DFT results

At the ωB97M-V/SMD//B3LYP-D4 with no outer waters level, aqueous [Ni(CHN4)(H2O)5]⁺ (octahedral, triplet, ligand bound by 1 ring N; ligand, in any protonation state: tetrazolate) shows a Wiberg bond index between Ni and the ring N of the ligand of 0.25 and a nickel–water Wiberg bond order (WBO) of 0.16.
At the ωB97M-V/SMD//B3LYP-D4 with no outer waters level, aqueous [Ni(C3H4N2)(H2O)5]²⁺ (octahedral, triplet, ligand bound by 1 ring N, protonated at ring N; ligand, in any protonation state: imidazole) shows a Wiberg bond index between Ni and the ring N of the ligand of 0.25, a smallest WBI between Ni and a coordinated water molecule of 0.15 and a WBI_max(Ni–OH₂) of 0.16.
According to ωB97M-V/SMD//B3LYP-D4 with no outer waters, [Ni(C₇H₅N₂)(H₂O)₅]⁺(aq) (octahedral, triplet, ligand bound by 1 ring N; ligand, in any protonation state: benzimidazole) has a Wiberg bond index between Ni and the ring N of the ligand of 0.28, a smallest WBI between Ni and a coordinated water molecule of 0.14 and a WBI_max(Ni–OH₂) of 0.15.